DFT results

r²SCAN run on alpha-Al2O3 in R-3c, interstitial C, charge -2 finished: distance from C to O (the nearest O) = 1.52 Å, stretching force constant between C and O (the nearest O) = 18.9 eV/Å², distance from C to Al (the nearest Al) = 1.87 Å, stretching force constant between C and Al (the nearest Al) = 16.3 eV/Å², distance from C to Al (the 2nd to 3rd nearest Al) = 1.96 Å, stretching force constant between C and Al (the 2nd to 3rd nearest Al) = 9.5 eV/Å²